2H-MoS2 in P63/mmc, C on S's site next to a vacancy of S, 2H polytype, at the measured lattice, charge 0, C3v symmetry
functional: DFT-HSE06
⟨d(C–Mo)⟩ over 3 Mo neighbors of the defect C: 1.952 angstrom